First-principles data

amorphous TiB2 with one added K atom, relaxed from the largest voids, site-averaged
functional: r2SCAN
remark: a learned potential made the glass
electrons lost by K at its resting site (Bader analysis): 0.57 e
volume assigned to potassium at rest by Bader partitioning of the charge density: 13.1 Å3
magnetic moment of K at its equilibrium site: 0 μB
nearest-neighbour distance from K at its equilibrium position: 2.44 Å

B1-phase ZnO with Li occupying 8.33% and Sc occupying 8.33% of cation sites, stress-free, Zn40Li4Sc4O48 SQS supercell, one configuration
functional: HSE06 on r2SCAN+rVV10 geometries
remark: the same calculation in r2SCAN+rVV10 missed its lab check
energy above the wurtzite phase: 138.8 meV per formula unit

a-Ga2O3, Ga atom (bonded to 4 O; 3.74 Å from the defect) at an O vacancy (charge 0; the missing O was bonded to 3 Ga; nearest metals Ga at 1.6 Å, Ga at 1.6 Å, Ga at 2.7 Å, Ga at 3.1 Å and Ga at 3.6 Å)
functional: r2SCAN
remark: not checked against measurements; a learned potential made the glass; with the core hole its sign may differ
initial-state Ga 1s binding energy relative to the average for gallium in the defect-free film: 0.63 eV
initial-state Ga 1s core-level shift (CLS) from the same atom's binding energy in the pristine structure: 0.08 eV

gaseous AsCl2(OiPr), name: dichloro(isopropoxy)arsine
functional: binary-encounter-Bethe (BEB) theory on Hartree-Fock orbitals with an ωB97M-V threshold
remark: not checked against measurements
total cross section for ionization by electron impact at 100 eV: 17.7 Å²
total cross section for ionization by electron impact at 200 eV: 14.0 Å²
total cross section for ionization by electron impact at 500 eV: 8.20 Å²
total cross section for ionization by electron impact at 1000 eV: 4.96 Å²

the aqueous cleavage of the Hf-O bond of Hf(OSiH3)2(OH)-OSiH3 (a cluster model of a silicate of Hf) by HF, 3 further explicit waters, etchant at 1 mol/L, a path on which the metal first binds the new group
functional: PBE0-D3(BJ)/SMD//B3LYP-D4
remark: this method missed its lab check; includes the metal's uptake of water; the metal may hold too few waters; forms with a further bridge, which can be much lower, were left out
free energy of the pre-reaction complex with respect to the isolated reactants at 25 °C: -45.3 kJ mol⁻¹
first transition-state free energy referenced to the reactants at infinite separation (hafnium–fluorine bond formation, 25 °C): 5.1 kJ mol⁻¹
G(first intermediate) − G(separated reactants) at 25 °C (intermediate with the bond intact and a new non-water group on the metal): -69.9 kJ mol⁻¹
ΔG(TS2, 3 H transfers) vs. separated reactants at 25 °C: -44.2 kJ mol⁻¹
relative free energy of the bond-intact second intermediate bearing a new non-aqua ligand on the metal (25 °C, sum of isolated reactants set to zero): -41.4 kJ mol⁻¹
Gibbs free energy of TS3 (Hf-O bond cleavage) relative to the separated reactants at 25 °C: -5.2 kJ mol⁻¹

reaction Rh(hfac)(CO)2(g) + 3 NH3(g) → Rh(s) + 3 HCN(g) + 4 CO(g) + 1/2 H2(g) + 6 HF(g), hfac: hexafluoroacetylacetonate
functional: rev-vdW-DF2
remark: this method missed its lab check, putting depositions too far uphill
reaction energy from total electronic energies: 6.55 eV
Gibbs free energy change at 200 °C for gaseous reactants and products each at 1 bar: -1.23 eV
Gibbs free energy change at 300 °C for gaseous reactants and products each at 1 bar: -2.67 eV
Gibbs free energy change at 400 °C for gaseous reactants and products each at 1 bar: -4.12 eV

diamond cubic elemental silicon, defect pair of gold on a lattice site and carbon on a lattice site, charge-state-specific ground-state geometry
functional: r2SCAN
lowest principal elastic dipole moment at charge 0 (positive sign: defect expands the lattice): -22.2 eV
P2 (q = 0), elastic dipole tensor eigenvalue with P1 ≤ P2 ≤ P3 (positive for expansion): -14.8 eV
elastic dipole tensor, max. principal value (q = 0, > 0 for expansion): -2.6 eV

reaction in which H3PO4 cleaves the Ti–N bond of TiF3-NH2, a model fragment of an oxidised titanium nitride surface, in an aqueous medium, alternative path (not the lowest found) with the incoming ligand adding to the metal first, 3 extra explicit waters, 1 M etchant
functional: ωB97M-V/SMD//B3LYP-D4
remark: this method missed its lab check; the metal has fewer neighbors than in many solids, so may react far more easily than its film; the metal may hold too few waters; ωB97M-V's barriers on metals are below measured ones
Gibbs free energy barrier at 25 °C (largest rise from the reactants or any preceding minimum): 50.6 kJ mol⁻¹

amorphous Al2O3 bearing 7.2 fluorine atoms per square nanometer, surface Al atom (bonded to F and 4 O, and to I of the adsorbate; 1.9 Å below the adsorbate-free surface's top heavy atom) beside intact adsorbed SiH2I2, surface coverage 0.90 nm⁻²
functional: PBEsol ΔSCF on r2SCAN+rVV10 geometries
remark: its lab check passed, but had no case like this; one small patch, and a learned potential made the glass; the surface is metastable, as it has a lower form
EB(Al 2p3/2) − EB(substrate Al 2p3/2): 0.52 eV

Si-Si bond oxidation by H2O2 in water (silicon cluster model SiF3-SiH2F), 1 M etchant, +3 explicit H2O, multi-step oxidation
functional: r2SCAN-D4/SMD//B3LYP-D4
remark: this method missed its lab check
G(product complex) − G(separated reactants) at 25 °C: -569.5 kJ mol⁻¹

monoclinic zirconium(IV) oxide [P21/c], substitutional nitrogen on the oxygen site, O site with CN = 3, q = -1, defect conc. 1E20/cm3, excl. free-carrier scattering
functional: HSE06 (partly with r2SCAN force constants) + T-matrix and Boltzmann transport
remark: the same calculation in r2SCAN missed its lab check on dopants that give free carriers; the host's anharmonic force constants fit less well than usual
mode-averaged phonon scattering rate at 2 THz due solely to defect-induced mass disorder: 0.00086 ns⁻¹
mode-averaged phonon scattering rate at 3 THz due solely to defect-induced mass disorder: 0.0062 ns⁻¹
mode-averaged phonon scattering rate at 4 THz due solely to defect-induced mass disorder: 0.11 ns⁻¹
mode-averaged phonon scattering rate at 6 THz due solely to defect-induced mass disorder: 0.50 ns⁻¹
mode-averaged phonon scattering rate at 8 THz due solely to defect-induced mass disorder: 3.2 ns⁻¹

In-Zn-O in the amorphous phase (In:Zn at. ratio 1:5), O atom (bonded to 4 Zn; 2.81 Å from the defect) at an O vacancy (charge +2; the missing O was bonded to 4 Zn; nearest metals Zn at 1.9 Å, Zn at 2.0 Å, Zn at 2.1 Å, Zn at 2.9 Å and Zn at 3.3 Å)
functional: r2SCAN
remark: such values missed their lab check; a learned potential made the glass
electric quadrupole coupling constant C_Q of the O-17 nucleus: 2.56 MHz
quadrupolar asymmetry parameter ηQ: 0.73

carborundum [P63mc], Mo substituting for Si at the Si core of an intrinsic (vacancy-type) Frank partial, 4H polytype, b = 1/4[0001], u = ⟨11-20⟩, stacking-fault plane (0001), lowest-energy core model found, linear defect density 1 per 12.3 Å
functional: HSE06 on r2SCAN geometries
remark: the same calculation in r2SCAN missed its lab check in Si
segregation energy to the dislocation with EF at VBM + 0.59 eV, sign chosen so that positive means attraction: 1.50 eV
segregation energy to the dislocation with EF at VBM + 2.27 eV, sign chosen so that positive means attraction: 1.38 eV

RhAl [Pm-3m], Zn migration by the vacancy mechanism, on Al's site, paired with a vacancy of Al
functional: r2SCAN
remark: not checked against measurements; activation energies built on it missed their lab check
3D migration barrier: 2.17 eV
highest saddle-point energy for solute jumps, relative to the most stable solute–vacancy pair: 1.94 eV

bare cubic TaN(100), distorted, etch step Cl2(g) → 2 Cl (each on 1 Ta) (Cl2 breaking its Cl-Cl bond), surface unit cell of 1.54 nm²
functional: RPBE//r2SCAN+rVV10
remark: not checked against measurements; its electronic state is in doubt; the ideal slab's distortion is peculiar to this cell
reaction energy relative to the separated reactants: -4.51 eV

silver substituted for silicon at the coincidence interface between silicon-terminated CoSi2(111) and beta-Si3N4(0001), one solute per 0.49 nm² of interface, lattice-matched at 4:1 surface cells with a 0° twist, mismatch strain of -1.2% and -1.2% taken up by Si3N4
functional: r2SCAN
remark: this method missed its lab check; an idealized interface, with no sites tried inside the Si3N4; depends on the coverage, as the cell is narrow; the fracture surfaces are metastable
Rice-Wang strengthening energy per solute atom (positive = strengthening, negative = embrittling), solute remaining on the CoSi2 surface: -0.69 eV
change in interfacial work of separation ΔW_sep per area, solute on the CoSi2 side after fracture: -0.23 J/m2

B1-phase GaN with Be occupying 16.7% and Zr occupying 16.7% of cation sites, stress-free, Ga32Be8Zr8N48 SQS supercell, one configuration
functional: r2SCAN+rVV10
effective coordination of Ga atoms: 5.0
average bond length of Ga: 2.068 Å
effective coordination of Zr atoms: 5.6
average bond length of Zr: 2.194 Å
effective coordination of Be atoms: 3.1
average bond length of Be: 1.702 Å

amorphous In-Ga-Zn oxide (In:Ga:Zn = 2:1:2), In atom (bonded to 5 O; to 6 O without the defect; 3.82 Å from the defect) at an O vacancy holding two H (charge +2; as one H on metal and a hydroxyl; the missing O was bonded to 3 In and 1 Zn; nearest metals Zn at 1.9 Å, In at 2.1 Å, In at 2.2 Å, Ga at 3.7 Å and In at 3.8 Å)
functional: HSE06 on r2SCAN geometries
remark: such values missed their lab check, which had only other elements; a learned potential made the glass; the sign means little, as η is near 1
¹¹⁵In NQCC (C_Q): -357 MHz

the reaction CH3NH2* → CH2NH2* + H* on Si-terminated Mo5Si3(110)
functional: rev-vdW-DF2
stretched C-H bond length in the TS geometry (bond breaking): 1.58 Å
imaginary frequency of the transition state (magnitude, rigid slab): 959 cm⁻¹
Bader charge on the adsorbate in the transition state (net): -0.27 e
ZPE correction to the forward barrier: -0.15 eV

initially bare monoclinic HfO2(-111), after adding 10.7 HCl per nm², one impact of a neutral 25 eV Ar atom, 0 K slab, normal-incidence trajectory whose line lies 1.65 Å from Cl 1.4 Å under the top and 0.67 Å from H 4.0 Å under the top
functional: r2SCAN molecular dynamics
remark: not checked against measurements; a longer run might end differently; one trajectory, not a mean
count of broken slab bonds among the remaining atoms after relaxation: 2
number of new bonds in the slab between the atoms that remain, after relaxing: 6

(2×1)-reconstructed Si(001) slab with the remaining surface sites capped by Cl atoms, reaction F* + H* → HF(g) (recombinative desorption) at the two atoms of one dimer (Ge-F and Ge-H), 2.36 nm² surface cell
functional: r2SCAN+rVV10
remark: this method missed its lab check on barriers
barrier height ΔE‡: 1.75 eV
reverse barrier from the adsorbed products: 0.35 eV

β-Si3N4(0001) with F and NH coverages of 6.0 and 6.0 nm⁻², etch step (*N)2(*NH)SiF + HF(g) + HF(g) → (*N)(*NH)SiF2 + *NH + HF(g) (HF breaking the Si-N back bond (to *N), with a second HF as the proton's relay), 1.50 nm² supercell
functional: HSE06-D3(BJ)//r2SCAN+rVV10 with a CCSD(T) cluster correction
remark: r2SCAN+rVV10 missed its lab check on barriers; the saddle may be that of another motion
activation energy from the adsorbed state: 1.09 eV
energy of the transition state with respect to the infinitely separated reactants: 0.55 eV
effective activation energy Ea,eff (largest rise from any state to any subsequent state, desorption included): 1.09 eV

bixbyite diindium trioxide [Ia-3], defect pair of substitutional silicon on the indium site and substitutional zinc on the indium site, charge +1, spin 1/2, on the In site with 6 O at a mean 2.19 Å and the In site with 6 O at a mean 2.19 Å, about C1 symmetry, nucleus: In with 6 O at 2.14 to 2.41 Å, 2.19 Å from the atom with the most spin
functional: HSE06
remark: a lower, rearranged state exists; the isotropic part lacks core polarization
smallest-magnitude principal component of the indium-115 hyperfine interaction: -85.6 MHz
A(¹¹⁵In) principal value (second largest in magnitude): -88.3 MHz
largest-magnitude principal component of the indium-115 hyperfine interaction: -89.4 MHz

tetragonal (P42/nmc) HfO2 with Ho on 12.5% of the cation sites and compensating vacancies on 3.12% of the O sites, stress-free, one quasi-random Hf28Ho4O62 cell
functional: r2SCAN+rVV10
remark: this method missed its lab check; the tetragonal cell is distorted, and is tetragonal only on average
energy difference from the polar Pca2_1 phase, E − E(Pca2_1): -9.0 meV per formula unit

Ga-Zn-O in the amorphous phase (Ga:Zn at. ratio 1:2), Zn atom (bonded to 4 O; 3.78 Å from the defect) at an O vacancy holding one H (charge +1; as H on metal; the missing O was bonded to 1 Ga and 3 Zn; nearest metals Ga at 1.8 Å, Zn at 2.0 Å, Zn at 2.3 Å, Zn at 3.1 Å and Ga at 3.4 Å)
functional: LAK on r2SCAN geometries
remark: such values missed their lab check; a learned potential made the glass; includes a lasting rearrangement of the glass
C_Q(⁶⁷Zn): -15.0 MHz

H transfer from adsorbed CH3OH to the surface, leaving adsorbed CH3O, on Ir(211) already bearing 1.6 MeCp ligands per square nanometer, 1.82 nm² surface supercell
functional: optB88-vdW//rev-vdW-DF2
remark: not checked against measurements
reaction energy with each species adsorbed separately: -0.74 eV

transition state of the gas-phase protolysis Ni(CH2CHCH2)Cp + HBr → NiCpBr + CH3CHCH2, on the S = 1 surface
functional: ωB97X-D3(BJ)
abs(ν_imag): 53 cm⁻¹
Σq_Hirshfeld (atoms of reactant 1): -0.05 e
net unpaired spin population on the atoms from the first reactant: 1.96

aqueous cleavage of the Sn-O bond of SnF3-OSi(OH)3 (a cluster model of a silicate of Sn) by acid hydrolysis with H3O⁺, 1 M etchant, +3 explicit H2O, hydrolytic cleavage
functional: PBE0-D3(BJ)/SMD//B3LYP-D4
remark: this method missed its lab check; the change with temperature is unreliable; the metal has fewer neighbors than in many solids, so may react far more easily than its film; the metal may hold too few waters; ωB97M-V's barriers on metals are below measured ones; forms with a further bridge, which can be much lower, were left out
log10 of the per-bond transition state theory rate in s⁻¹ at 80 °C in 1 M etchant: 4.2
log10 of the per-bond transition state theory rate in s⁻¹ at 160 °C in 1 M etchant: 5.9

GeO2 on (001) germanium, interstitial H (charge -1; 5.0 Å into the Ge from the interface; nearest its centre are H at 0.0 Å, Ge at 1.6 Å and Ge at 2.5 Å) in a stack
functional: PBEsol on HSE06 geometries
remark: atoms' shifts narrowly missed their lab check; one small model of the interface
initial-state contribution to the defect-induced Ge 2p binding-energy shift of an atom 1.6 Å from the defect's center: -0.52 eV
defect-induced initial-state Ge 2p binding-energy shift averaged over 2 atoms 2.5 Å from the defect center: -0.25 eV
initial-state contribution to the defect-induced Ge 2p binding-energy shift of an atom 2.6 Å from the defect's center: -0.24 eV
defect-induced initial-state Ge 2p binding-energy shift averaged over 2 atoms 2.8 Å from the defect center: -0.26 eV
defect-induced initial-state Ge 2p binding-energy shift for one atom 2.9 Å from the defect center (lower-valued of 2 site types at that distance): -0.26 eV
defect-induced Ge 2p core-level binding energy shift (initial-state approximation, mean of 3 atoms at 2.9 Å from the defect centre, higher-valued of 2 groups there): -0.17 eV

Gd-doped layered hexagonal GaN (33.3% of cation sites, layers held flat), in-plane cell vectors of the wurtzite phase's (0001) plane scaled by -2% biaxial strain, one special quasi-random Ga32Gd16N48 cell
functional: r2SCAN
remark: not checked against measurements
lattice constant a: 3.345 Å
c lattice parameter: 5.883 Å

amorphous In-Ga-Zn oxide (In:Ga:Zn = 3:1:1), O atom (bonded to 2 In, 1 Ga and 1 Zn; 2.86 Å from the defect) at an O vacancy holding two H (charge 0; as two H on metals; the missing O was bonded to 1 In and 2 Ga; nearest metals Ga at 2.0 Å, Ga at 2.2 Å, In at 2.7 Å, In at 3.4 Å and In at 3.6 Å)
functional: r2SCAN
remark: such values missed their lab check; a learned potential made the glass
electric quadrupole coupling constant C_Q of the O-17 nucleus: -2.20 MHz
quadrupolar asymmetry parameter ηQ: 0.75

elemental ruthenium [P63/mmc], random distribution of Ta on the Ru sublattice, 12.0 defects per 100 lattice sites
functional: PBEsol
D_calc: 13.4 g cm⁻³
volume change relative to the perfect crystal with the same number of lattice sites (uncertainty at least 0.5 percentage points): 3.7 %